| Crystal | Symmetry | Method | Result |
|---|---|---|---|
| NaSc₄B₄O₂N | No. 164 | DFT-r2SCAN | D_calc 3.74 g cm⁻³; energy relative to competing phases 15 meV per atom; cohesive energy 6.21 eV/atom; Fermi-level density of states 0.16 per eV per atom |
| Mn₃CoB₄ | No. 36 | DFT-r2SCAN | D_calc 6.74 g cm⁻³; energy relative to competing phases 35 meV per atom; cohesive energy 5.29 eV/atom; Fermi-level density of states 0.39 per eV per atom |
| Rb₆BaPb₈O₁₂ | No. 146 | DFT-r2SCAN | D_calc 6.20 g cm⁻³; energy relative to competing phases 35 meV per atom; cohesive energy 3.79 eV/atom |
| TbInF₄ | No. 8 | DFT-r2SCAN | D_calc 5.57 g cm⁻³ |